Calculated properties

Crystal  Case  Theory  Remark  Result
a-Al₂O₃ with a surface OH coverage of 7.2 per nm²  reaction [C2H3O2]* + AlMe2(OiPr) → Me* + [C2H3O2]AlMe(OiPr)* (AlMe2(OiPr) = isopropoxodimethylaluminium) at a full inhibitor layer of acetic acid (bound by AcOH + OH* → C2H3O2* + H2O; 5.4 per nm²), surface cell area 1.11 nm²  rev-vdW-DF2//r²SCAN+rVV10  not checked against measurements; one patch of a glass that a learned potential made; the reference layer relaxed to a lower form; the slab has a lower form  transition-state energy relative to the separated reactants 1.11 eV; activation barrier relative to the adsorbed state 2.39 eV; energy of the adsorbed products relative to the separated reactants 0.49 eV
amorphous Si3N4 with 4.3 NH2 and 4.3 NH per nm²  reaction [CH3O3S]* + HfCp(NMe2)3 → NMe2* + [CH3O3S]Hf(C5H5)(NMe2)2 (HfCp(NMe2)3 = (cyclopentadienyl)tris(dimethylamido)hafnium) at a full inhibitor layer of methanesulfonic acid (bound by MeSO3H + NH2* → CH3SO3* + NH3; 3.4 per nm²), 1.16 nm² cell  r²SCAN+rVV10  not checked against measurements; from a constrained structure, not a true saddle; its edge-sharing tetrahedra may be unusually reactive; one patch of a glass that a learned potential made; the slab has a lower form  transition-state energy relative to the separated reactants 3.27 eV; activation barrier relative to the adsorbed state 4.08 eV
bare Ru(0001)  reaction Ru(EtCp)2 → C14H17Ru* + H* (by C-H scission; Ru(EtCp)2 = bis(ethylcyclopentadienyl)ruthenium) at a full inhibitor layer of butanal (bound by butanal → C4H7O* + ½ H2; 3.8 per nm²), 1.57 nm² cell  optB88-vdW//r²SCAN+rVV10  not checked against measurements; the inhibitors move aside, over an unknown barrier  transition-state energy relative to the separated reactants 0.74 eV; activation barrier relative to the adsorbed state 1.70 eV; ETS(inhibited) − ETS(uninhibited), each at its best site 2.41 eV; energy of the adsorbed products relative to the separated reactants 0.15 eV
clean copper (111) surface  reaction HfCp(NMe2)3 → Hf(C5H5)(NMe2)2* + NMe2* (HfCp(NMe2)3 = (cyclopentadienyl)tris(dimethylamido)hafnium) at a full inhibitor layer of butyl(dimethylamino)dimethylsilane (bound by SiMe2(nBu)(NMe2) → SiC8H20N* + ½ H2; 1.3 per nm²), less one molecule per cell,, surface cell area 1.48 nm²  r²SCAN+rVV10  not checked against measurements; the inhibitors move aside, over an unknown barrier  transition-state energy relative to the separated reactants -0.38 eV; activation barrier relative to the adsorbed state 0.90 eV; ETS(inhibited) − ETS(uninhibited), each at its best site 0.39 eV; energy of the adsorbed products relative to the separated reactants -1.32 eV
clean tungsten (110) surface  reaction Hf(NEtMe)4 → Hf(NEtMe)3* + NEtMe* (Hf(NEtMe)4 = tetrakis(ethylmethylamido)hafnium) at a full inhibitor layer of butanal (bound by butanal → C4H7O* + ½ H2; 4.0 per nm²), surface cell area 1.48 nm²  rev-vdW-DF2//r²SCAN+rVV10  not checked against measurements; from a constrained structure, not a true saddle; the inhibitors move aside, over an unknown barrier  transition-state energy relative to the separated reactants 3.77 eV; activation barrier relative to the adsorbed state 4.34 eV; ETS(inhibited) − ETS(uninhibited), each at its best site 6.47 eV
amorphous SiO2 with 4.1 OH per nm²  reaction O-H* + CoCp2 → O-Co(C5H5)* + CpH (CoCp2 = bis(cyclopentadienyl)cobalt) at a full inhibitor layer of acetic acid (bound by AcOH + OH* → C2H3O2* + H2O; 3.4 per nm²), less one molecule per cell,, 1.45 nm² cell  r²SCAN+rVV10  not checked against measurements; one patch of a glass that a learned potential made; the slab has a lower form  transition-state energy relative to the separated reactants 1.01 eV; activation barrier relative to the adsorbed state 1.62 eV; ETS(inhibited) − ETS(uninhibited), each at its best site 0.99 eV; energy of the adsorbed products relative to the separated reactants 0.03 eV
Cu2O(100) with 5.6 bridging OH per nm² (a model of copper's native oxide)  reaction Ru(tmm)(CO)3 → Ru(tmm)(CO)2* + CO (Ru(tmm)(CO)3 = tricarbonyl(trimethylenemethane)ruthenium) at a full inhibitor layer of (dimethylamino)trimethylsilane (bound by SiMe3(NMe2) + H* → SiC3H9* + C2H7N; 2.8 per nm²), less one molecule per cell,, 1.43 nm² cell  rev-vdW-DF2//r²SCAN+rVV10  not checked against measurements  transition-state energy relative to the separated reactants 1.43 eV; activation barrier relative to the adsorbed state 2.01 eV; ETS(inhibited) − ETS(uninhibited), each at its best site 0.51 eV; energy of the adsorbed products relative to the separated reactants 1.18 eV; overall reaction energy, separated reactants to separated products 1.13 eV
clean TiSi₂(001) with the C54 structure  reaction MoCl5 → MoCl4* + Cl* at a full inhibitor layer of acetylacetone (enol) (bound by Hacac → C5H7O2* + H*; 2.6 per nm²), surface cell area 1.57 nm²  optB88-vdW//r²SCAN+rVV10  not checked against measurements; an unconfirmed saddle; its electronic state is in doubt; the inhibitors move aside, over an unknown barrier; the slab has a lower form  transition-state energy relative to the separated reactants -2.14 eV; ETS(inhibited) − ETS(uninhibited), each at its best site 4.66 eV
bare TiN(100)  reaction [CH3O]* + Ru(PhEt)(Et-chd) → [CH3O]Ru(PhEt)* + Et-chd (Ru(PhEt)(Et-chd) = (1-ethyl-1,4-cyclohexadiene)(ethylbenzene)ruthenium) at a full inhibitor layer of trimethoxy(propyl)silane (bound by Si(nPr)(OMe)3 → SiC5H13O2* + CH3O*; 1.7 per nm²), less one molecule per cell,, 1.78 nm² cell  r²SCAN+rVV10  not checked against measurements; a spectator ligand has slipped on or left its metal; from a constrained structure, not a true saddle  transition-state energy relative to the separated reactants 1.78 eV; activation barrier relative to the adsorbed state 2.97 eV
a-Ta₂O₅ with a surface OH coverage of 4.7 per nm²  reaction Ru(acac)2(CO)2 → Ru(acac)(CO)2* + acac* (Ru(acac)2(CO)2 = bis(acetylacetonato)dicarbonylruthenium), surface cell area 1.27 nm²  ωB97M-V//r²SCAN+rVV10  r2SCAN+rVV10 missed its lab check on barriers; from a constrained structure, not a true saddle; one patch of a glass that a learned potential made; the slab has a lower form  transition-state energy relative to the separated reactants 0.43 eV
amorphous Si4O5N2  reaction Si-O + HF → Si-F + H-O of one molecule with one Si-O bond, at one 1.59 Å bond picked as typical, with the attacked Si bonded to 4 O, and the leaving O to 2 Si at an angle of 128° to the bond  rev-vdW-DF2 on r²SCAN+rVV10 geometries  barely checked against measurements; a learned potential made the glass; probably about 0.2 eV too low, to judge by coupled cluster on molecules; the attacked bond doesn't fully break; a higher saddle may lie on the way  transition state energy ETS (referenced to the free gas and pristine glass) 1.09 eV; ΔE‡ relative to the molecule's lowest minimum beside the bond 1.42 eV
a-HfO₂ with a surface OH coverage of 6.7 per nm²  reaction O-H* + Hf(NEtMe)4 → O-Hf(NEtMe)3* + HNEtMe (Hf(NEtMe)4 = tetrakis(ethylmethylamido)hafnium) at a full inhibitor layer of butanethiol (bound by BuSH + OH* → C4H9S* + H2O; 3.3 per nm²), surface cell area 1.19 nm²  r²SCAN+rVV10  not checked against measurements; from a constrained structure, not a true saddle; one patch of a glass that a learned potential made  transition-state energy relative to the separated reactants 0.62 eV; activation barrier relative to the adsorbed state 1.47 eV; ETS(inhibited) − ETS(uninhibited), each at its best site 2.78 eV